Simulation summary

[BEEF-vdW] orthorhombic Hf₆MnVN₂ [Amm2, No. 38] (remark: doubtful: it includes the strain energy of another functional's geometry): energy of mixing from Hf3MnN and Hf3VN in the Cmcm structure = 19.76 meV/atom